{"compound": "CrCs₂F₆Na", "space_group": "Fm3̄m, cubic", "system": "(110) surface, 6.1 Å film", "method": "HSE06 hybrid DFT", "calculated VBM–CBM gap [eV]": 5.01}
{"compound": "Cu2HgSiS4", "space_group": "Pmn21", "system": "Pb substituting for Hg, 1 in 4", "method": "HSE06 hybrid DFT", "calculated widest band gap in the vicinity of the Fermi level [eV]": 1.794, "calculated energy gap between occupied and unoccupied states [eV]": 1.794}
{"compound": "CoF₄Rb₂", "space_group": "I4/mmm, tetragonal", "system": "(001) surface, 13.7 Å film", "method": "r2SCAN meta-GGA", "work function Φ [eV]": 2.33}
{"compound": "InSbSe", "space_group": "Pm, monoclinic", "system": "two-dimensional crystal, 4 layers", "method": "HSE06+D3", "cleaving energy [J/m²]": 0.23}
{"compound": "PbSeO4", "space_group": "P21/c", "system": "(001) surface, 7.0 Å film", "method": "HISS+SOC", "electron affinity χ [eV]": 3.72}
{"compound": "InNb₃", "space_group": "P4/mmm, tetragonal", "system": "(110) surface, 12.0 Å film", "method": "DFT-LDA", "remark": "doubtful: it includes the strain energy of another functional's geometry", "γ_surf [J/m²]": 2.09}
{"compound": "GeInN₂Ti₄", "space_group": "P6̄m2, hexagonal", "system": "(112̄0) surface, 6.0 Å film", "method": "vdW-DF3-opt1", "calculated VBM–CBM gap [eV]": 0.00}
{"compound": "alpha-GeSe", "space_group": "Pnma", "system": "Nb substituting for Ge, 6.25% Nb", "method": "GAM", "total magnetic moment per cell [μB]": 3.001, "largest single-site spin moment (m_max) [μB]": 1.877}